DFT results

Within PBE+U, NaAg$_2$VF$_6$ in P2$_1$/c is found to have an atomic volume of 14 Å3/atom.